Ti6NiIn [Pm-3], at 1.5 GPa by r²SCAN+SOC -> near-Fermi-level density of states (DOS, window half-width ≈ 0.2 eV) 1.085 states/eV per atom
Ir2NiSn [P4/mmm] by MACE-MPA-0 (machine-learned potential) -> lowest zone-center optical phonon frequency (negative if imaginary) 76.43 1/cm